Computed values

We ran r²SCAN with HSE06 band edges on a N dopant on an O site (NO) in ferroelectric orthorhombic ZrO$_2$ (at the 4a Wyckoff position with 3 Zr + 1 O neighbours, average distance 2.23 Å) (remark: a further charge may be stable; a charge may not be stable; the carriers may be the host's own; this method missed its lab check) and found that its highest stable charge is 5 e. When an Ag interstitial ($\mathrm{Ag_{i}}$) in zinc-blende InAs (space group F$\bar{4}$3m) is calculated with DD-RSH-CAM (remark: a lower state may be missing; this method missed its lab check), the highest stable charge is 1 e and the lowest stable charge is 0.00 e. When Ni on Ta's site in Ta3N5 (space group Cmcm) (on the 8f site with 6 N neighbours at a mean 2.09 Å) is calculated with HSE (remark: a further charge may be stable; this method missed its lab check), the highest stable charge is 0.00 e and the lowest stable charge is -3 e. When a Sr dopant on a W site (SrW) in 2H-WSe$_2$ is calculated with r²SCAN+rVV10 with HSE06 band edges (remark: a further charge may be stable), the highest stable charge is 0.00 e and the lowest stable charge is -2 e. When C on N's site in wurtzite AlN (space group P63mc) is calculated with r²SCAN with HSE06 band edges (remark: a further charge may be stable; a charge may not be stable; this method missed its lab check), the highest stable charge is 5 e. When interstitial W in GeSi3 (space group P-4m2) (an ordered alloy) is calculated with HSE (remark: a lower state may be missing; this method missed its lab check), the highest stable charge is 1 e and the lowest stable charge is 0.00 e. We ran HSE on a K dopant on a Si site (KSi) in 3C-SiC (space group F$\bar{4}$3m) and found that its highest stable charge is 1 e and its lowest stable charge is -1 e. We ran HSE on an Al interstitial ($\mathrm{Al_{i}}$) in cassiterite (SnO$_2$) (remark: a further charge may be stable; a lower state may be missing; this method missed its lab check) and found that its highest stable charge is 3 e and its lowest stable charge is 0.00 e. When a C dopant on a N site (CN) in wurtzite GaN (space group P6$_3$mc) is calculated with DD-RSH-CAM (remark: this method missed its lab check), the highest stable charge is 1 e and the lowest stable charge is -1 e. When a Br dopant on a N site (BrN) in InAl$_7$N$_8$ (space group Cm) (ordered alloy, Wyckoff position 2a, coordinated by 4 Al at an average distance of 1.94 Å) is calculated with r²SCAN with HSE06 band edges (remark: a lower state may be missing; a further charge may be stable), the highest stable charge is 2 e and the lowest stable charge is 1 e. When interstitial Zn in In3AlAs4 (space group P-43m) (an ordered alloy) is calculated with HSE (remark: a further charge may be stable; a lower state may be missing; this method missed its lab check), the highest stable charge is 2 e and the lowest stable charge is 0.00 e. We ran r²SCAN+rVV10 with HSE06 band edges on Ge on Ga's site in zinc-blende GaSb (space group F-43m) (remark: this method missed its lab check) and found that its highest stable charge is 1 e and its lowest stable charge is 0.00 e. We ran HSE on a Li interstitial ($\mathrm{Li_{i}}$) in cubic BAs (remark: a lower state may be missing; this method missed its lab check) and found that its highest stable charge is 1 e and its lowest stable charge is 0.00 e. We ran DD-RSH-CAM on a Zn dopant on a Ga site (ZnGa) in zinc-blende GaAs (space group F$\bar{4}$3m) (remark: this method missed its lab check) and found that its highest stable charge is 0.00 e and its lowest stable charge is -1 e. We ran dielectric-dependent range-separated hybrid r²SCAN on F on the S sublattice in 2D Janus WSSe (2H, free-standing monolayer) and found that its highest stable charge is 1 e and its lowest stable charge is -1 e. When a Cu interstitial ($\mathrm{Cu_{i}}$) in zinc-blende GeSi (space group F$\bar{4}$3m) is calculated with r²SCAN with HSE06 band edges (remark: a lower state may be missing), the highest stable charge is 1 e and the lowest stable charge is 0.00 e. When a H dopant on an O site (HO) in inverse spinel Zn$_2$SnO$_4$ (space group P4$_1$22) (8d lattice site, coordination shell of 3 zinc and 1 tin atoms, mean neighbour distance 2.04 Å) is calculated with HSE (remark: a further charge may be stable; this method missed its lab check), the highest stable charge is 1 e and the lowest stable charge is 0.00 e. When a Cl dopant on a Te site (ClTe) in rhombohedral Sb$_2$Te$_3$ (Wyckoff 3a site, 6-fold coordinated by Sb, mean neighbour distance 3.17 Å) is calculated with DD-RSH-CAM (remark: this method missed its lab check), the highest stable charge is 1 e and the lowest stable charge is 0.00 e. When a C dopant on a Mo site (CMo) in 2H-MoSe$_2$ (space group P6$_3$/mmc) is calculated with DD-RSH-CAM, the highest stable charge is 1 e. We ran r²SCAN with HSE06 band edges on an Au dopant on a Hf site (AuHf) in ferroelectric orthorhombic HfO$_2$ and found that its highest stable charge is 1 e and its lowest stable charge is -3 e. When Sn on Al's site in YAG (Y3Al5O12) (space group Ia-3d) (on the 16a site with 6 O neighbours at a mean 1.92 Å) is calculated with HSE (remark: this method missed its lab check), the highest stable charge is 1 e and the lowest stable charge is -1 e. We ran DD-RSH-CAM on a P dopant on an O site (PO) in hexagonal La$_2$O$_3$ (2d site (4 La, 3 O neighbours, ⟨d⟩ = 2.60 Å)) (remark: a further charge may be stable; this method missed its lab check) and found that its highest stable charge is 5 e and its lowest stable charge is -1 e. We ran HSE on Cu on Mg's site in MgO (space group Fm-3m) (remark: this method missed its lab check) and found that its highest stable charge is 1 e and its lowest stable charge is -1 e. We ran HSE on F atom adsorbed on the surface of a freestanding 1T-PtS$_2$ monolayer and found that its highest stable charge is 1 e and its lowest stable charge is -1 e. We ran HSE on Si on P's site in In4AsP3 (space group P-43m) (an ordered alloy) (remark: not checked against measurements) and found that its highest stable charge is 0.00 e and its lowest stable charge is -1 e. When a Ba dopant on a Cu site (BaCu) in Cu$_2$O (space group Pn$\bar{3}$m) is calculated with r²SCAN with HSE06 band edges (remark: a further charge may be stable; this method missed its lab check), the highest stable charge is 1 e and the lowest stable charge is 0.00 e. We ran DD-RSH-CAM on a H interstitial ($\mathrm{H_{i}}$) in gamma-InSe (space group R3m) (remark: a lower state may be missing; this method missed its lab check) and found that its highest stable charge is 1 e and its lowest stable charge is -1 e. We ran r²SCAN with HSE06 band edges on an Y dopant on a Hf site (YHf) in HfSiO$_4$ (space group I4$_1$/amd) (remark: a further charge may be stable; this method missed its lab check) and found that its highest stable charge is 0.00 e and its lowest stable charge is -1 e. When interstitial P in alpha-Si3N4 (space group P31c) is calculated with r²SCAN with HSE06 band edges (remark: a lower state may be missing; a further charge may be stable), the highest stable charge is 3 e and the lowest stable charge is -3 e. We ran HSE on a Ni interstitial ($\mathrm{Ni_{i}}$) in sinoite (Si$_2$ON$_2$) (remark: a lower state may be missing; this method missed its lab check) and found that its highest stable charge is 2 e and its lowest stable charge is -2 e. When Ag adsorbed on a freestanding phosphorene monolayer is calculated with dielectric-dependent range-separated hybrid r²SCAN, the highest stable charge is 1 e and the lowest stable charge is -1 e. When a Zn interstitial ($\mathrm{Zn_{i}}$) in alpha-quartz SiO$_2$ is calculated with HSE (remark: a lower state may be missing; this method missed its lab check), the highest stable charge is 2 e and the lowest stable charge is -2 e.